When a neutral Si-on-Rh antisite in TiRh2Si (I4/mmm, No. 139) (32-atom simulation cell, with respect to the elemental phases) is calculated with PBEsol, the defect formation enthalpy ΔHf is 2.09 eV.

We ran PBEsol on an As-on-S substitution (site 1 of 3) in La3MnGaS7 (P63, No. 173) (1 of 14 replaced) (remark: not the ground state; doubtful: the moment doesn't fit the electron count, so bands are partly filled on this k-mesh) and found that its net spin magnetization integrated over the cell is 8.5 μB and its largest local spin magnetic moment μ_spin is 3.739 μB.

When a neutral Cs vacancy (6-fold site) in Cs3CoH6 (Fm-3m) (30-atom cell) is calculated with PBEsol, the largest local spin magnetic moment μ_spin is 0.394 μB.

We ran r²SCAN on a Ga-on-Al substitution in Mg3ZnAl3 (P63/m, No. 176) (1 of 12 replaced) and found that its substitutional energy is -0.12 eV.

When In substituting for Ga (site 2 of 3) in Ga5AlSb6 (Pmm2) (1 in 10) is calculated with r2SCAN+D3(BJ)-ATM, the substitutional energy is 0.10 eV.

We ran MS-B86bl on SrRhAuGa2 (P4/nmm) and found that its density of states within about 0.2 eV of the Fermi energy is 0.431 states/eV per atom.

When Ga substituting for Zn (12-fold site) in Mg7YZn5 (C2) (1 in 10) is calculated with r²SCAN, the density of states within about 0.4 eV of the Fermi energy is 0.287 states/eV per atom.

When a neutral Mg-on-Au antisite in Mg2AuGaSe4 (I-42m, No. 121) (32-site supercell) is calculated with r²SCAN, the average outward displacement of the defect's nearest neighbors is -0.053 Å and the maximum host-atom displacement is 0.059 Å.

We ran HSE06 on the (111) surface of WIr3 (Pm-3m) (4.5 Å film) and found that its work function is 5.41 eV.

We ran v2-sregTM on a neutral vanadium-on-P antisite in VP2O7 (P1, No. 1) (40-site supercell) and found that its net spin magnetization integrated over the cell is 4.045 μB and its largest local spin magnetic moment μ_spin is 0.977 μB.

When a neutral W monovacancy in NbWS3Te (Pm, No. 6) (36-site supercell) is calculated with rev-vdW-DF2, the density of states within about 0.4 eV of the Fermi energy is 0.485 states/eV per atom.

When the (0001) surface of hcp Sn (P63/mmc) (10.6 Å film) is calculated with HSE06 (remark: doubtful: it includes the strain energy of another functional's geometry), the surface energy is 0.35 J m-2. When Sn (I41/amd) is measured, the mean surface energy is 0.68 J/m² (solid at melting point).